According to HSE03+SOC, a (110)-oriented surface of RhNiAl₂ in Fm3̄m, No. 225 (d_slab = 12.4 Å) (remark: doubtful: it includes the strain energy of another functional's geometry) has a specific surface energy of 1.61 J/m^2. According to TPSS, a (100)-oriented surface of ordered MgS₀.₅Se₀.₅ in Pmmn, No. 59 (d_slab = 7.5 Å) (remark: doubtful: it includes the strain energy of another functional's geometry) has a specific surface energy of 0.82 J/m^2. At the HISS level, a (110)-oriented surface of Ca₃Pd₂Ag in P4/mmm, No. 123 (d_slab = 10.0 Å) (remark: doubtful: it includes the strain energy of another functional's geometry) shows a specific surface energy of 0.63 J/m^2. At the LDA level, a (010)-oriented surface of SrO₃ in Aea2, No. 41 (d_slab = 12.9 Å) (remark: doubtful: it includes the strain energy of another functional's geometry) shows a specific surface energy of 0.64 J/m^2. At the optB88-vdW level, a (112̄0)-oriented surface of BaSrNCl in R3m, No. 160 (d_slab = 3.9 Å) (remark: doubtful: it includes the strain energy of another functional's geometry) shows a specific surface energy of 0.55 J/m^2. At the HSE06 level, a (001)-oriented surface of NiSbTe in P2₁3, No. 198 (d_slab = 9.4 Å) (remark: doubtful: it includes the strain energy of another functional's geometry) shows a specific surface energy of 0.40 J/m^2. According to SOGGA, a (100)-oriented surface of Nb₆WPt in I4/mmm, No. 139 (d_slab = 6.9 Å) (remark: doubtful: it includes the strain energy of another functional's geometry) has a specific surface energy of 2.74 J/m^2. At the HSEsol level, a (101)-oriented surface of FePt₂ in I4/mmm, No. 139 (d_slab = 13.2 Å) (remark: doubtful: it includes the strain energy of another functional's geometry) shows a specific surface energy of 2.19 J/m^2. At the r²SCAN level, a (101̄0)-oriented surface of MgCdZnS₃ in P6₃mc, No. 186 (d_slab = 6.9 Å) shows a specific surface energy of 0.77 J/m^2. According to HISS, a (001)-oriented surface of Sr₈Ca in I4/mmm, No. 139 (d_slab = 5.9 Å) (remark: doubtful: it includes the strain energy of another functional's geometry) has a specific surface energy of 0.35 J/m^2. According to EAM (force field), a (110)-oriented surface of TiW in Cmme, No. 67 (d_slab = 5.1 Å) has a specific surface energy of 2.15 J/m^2. At the rVV10 level, a (010)-oriented surface of Cs₂In₂As₂O in C2/m, No. 12 (d_slab = 10.8 Å) (remark: doubtful: it includes the strain energy of another functional's geometry) shows a specific surface energy of 0.57 J/m^2. At the PBEsol level, a (100)-oriented surface of Ca₄PbTe₅ in I4/mmm, No. 139 (d_slab = 6.7 Å) shows a specific surface energy of 0.70 J/m^2. According to PET-OMAD-S (machine-learned potential), a (110)-oriented surface of HfTaW₂Si₂ in Fmm2, No. 42 (d_slab = 8.7 Å) has a specific surface energy of 2.57 J/m^2. According to optB88-vdW, a (101)-oriented surface of Ir₂AuSi₂ in I4/mmm, No. 139 (d_slab = 10.4 Å) (remark: doubtful: it includes the strain energy of another functional's geometry) has a specific surface energy of 2.22 J/m^2. At the GAM level, a (110)-oriented surface of AgCu₄ in I4/mmm, No. 139 (d_slab = 3.8 Å) (remark: doubtful: it includes the strain energy of another functional's geometry) shows a specific surface energy of 1.14 J/m^2. At the MACE-MPA-0 (machine-learned potential) level, a (100)-oriented surface of WMo₂Al₈ in C2/m, No. 12 (d_slab = 4.5 Å) shows a specific surface energy of 2.04 J/m^2. According to PBEsol, a (100)-oriented surface of PtZn₃ in I4/mmm, No. 139 (d_slab = 3.8 Å) has a specific surface energy of 1.24 J/m^2. At the PET-OMat-S (machine-learned potential) level, a (101̄0)-oriented surface of RhPdO₂ in R3̄m, No. 166 (d_slab = 5.2 Å) shows a specific surface energy of 1.45 J/m^2. According to vdW-DF2, a (100)-oriented surface of orthorhombic silver indium sulfide (d_slab = 7.0 Å) (remark: doubtful: it includes the strain energy of another functional's geometry) has a specific surface energy of 0.43 J/m^2. According to r2SCAN+rVV10, a (101)-oriented surface of CoNi₂Ga₃ in P4/mmm, No. 123 (d_slab = 10.7 Å) (remark: doubtful: it includes the strain energy of another functional's geometry) has a specific surface energy of 2.13 J/m^2. According to WC, a (112̄0)-oriented surface of HgInPSe in R3m, No. 160 (d_slab = 10.5 Å) (remark: doubtful: it includes the strain energy of another functional's geometry) has a specific surface energy of 0.49 J/m^2. At the r2SCAN+rVV10 level, a (001)-oriented surface of KGeTe₃ in P1̄, No. 2 (d_slab = 6.5 Å) shows a specific surface energy of 0.33 J/m^2. At the PBEsol level, a (112̄0)-oriented surface of In₃Al₂N₄As in R3m, No. 160 (d_slab = 3.5 Å) shows a specific surface energy of 0.81 J/m^2. According to MS-B86bl, a (001)-oriented surface of CuSbS₂ (copper antimony disulfide) in C2/c, No. 15 (d_slab = 8.0 Å) (remark: doubtful: it includes the strain energy of another functional's geometry) has a specific surface energy of -0.05 J/m^2. According to PBEsol, a (101̄0)-oriented surface of IrGa₂ in P6̄2m, No. 189 (d_slab = 18.4 Å) has a specific surface energy of 1.49 J/m^2. According to PBEsol, a (100)-oriented surface of Mn₃Fe in I4/mmm, No. 139 (d_slab = 5.2 Å) (remark: doubtful) has a specific surface energy of 3.47 J/m^2. According to PET-OMAD-S (machine-learned potential), a (010)-oriented surface of Cs₂SrZn₂Se₄ in C2/m, No. 12 (d_slab = 6.3 Å) has a specific surface energy of 0.49 J/m^2. According to r2SCAN+D3(BJ), a (100)-oriented surface of TaRuRhGe in I4̄m2, No. 119 (d_slab = 8.0 Å) has a specific surface energy of 2.91 J/m^2. At the MACE-MPA-0 (machine-learned potential) level, a (001)-oriented surface of Pt₅PdCu₆ in P2/m, No. 10 (d_slab = 19.5 Å) shows a specific surface energy of 1.36 J/m^2. At the WC level, a (110)-oriented surface of Ti₃AlO in Cmcm, No. 63 (d_slab = 5.8 Å) (remark: doubtful: it includes the strain energy of another functional's geometry) shows a specific surface energy of 2.32 J/m^2. At the MACE-MPA-0 (machine-learned potential) level, a (010)-oriented surface of LaTaN₂O in P2₁/m, No. 11 (d_slab = 5.8 Å) shows a specific surface energy of 1.13 J/m^2.